DFT results

Hf₂GeSiO₈ (P4̄m2) (+1% (001) biaxial strain) was studied in PBEsol (remark: without LO-TO splitting), where its top zone-centre optical mode equals 835 cm-1.
Within SevenNet-0 (machine-learned potential), the V-Mo-Pt compound VMoPt₈ (P4/m) (remark: without LO-TO splitting) is found to have a top zone-centre optical mode of 168 cm-1.
CaHg₃STe₃ (Amm2) was studied in N12 (remark: without LO-TO splitting), where its top zone-centre optical mode equals 219 cm-1.
Within MACE-MPA-0 (machine-learned potential), NaCa3Ta2O9 (P-3m1) (remark: without LO-TO splitting) is found to have a top zone-centre optical mode of 851 cm-1.
the Co-Pt-Cu compound Co₃Pt₂Cu₂ (C2/m) was studied in EAM (force field) (remark: without LO-TO splitting), where its top zone-centre optical mode equals 274 cm-1.
the Fe-Co-Cd compound FeCoCd (P3m1) was studied in PET-OMat-S (machine-learned potential) (remark: without LO-TO splitting), where its top zone-centre optical mode equals 240 cm-1.
Within HSE06+D3(BJ), C₂₀H₁₆Cl₄Cu₄As₄ (P1̄) (remark: without LO-TO splitting) is found to have a top zone-centre optical mode of 3228 cm-1.
Within PET-MAD-S 1.6 (machine-learned potential), Rh4Zn3Sb (I4/mmm) (remark: without LO-TO splitting) is found to have a top zone-centre optical mode of 221 cm-1.
NiAl₂B₂ (nickel aluminum boride) (P4/mbm) was studied in HSE06 (remark: without LO-TO splitting), where its top zone-centre optical mode equals 817 cm-1.
Within MACE-MPA-0 (machine-learned potential), the Co-Fe-Pd compound Co₄Fe₃Pd (P6̄m2) (remark: without LO-TO splitting) is found to have a top zone-centre optical mode of 239 cm-1.
NaUO₄ (sodium uranium oxide) (R3̄m) was studied in r2SCAN (remark: without LO-TO splitting), where its top zone-centre optical mode equals 756 cm-1.
TiPd₃SiGe (P6̄m2) was studied in MACE-MPA-0 (machine-learned potential) (remark: without LO-TO splitting), where its top zone-centre optical mode equals 228 cm-1.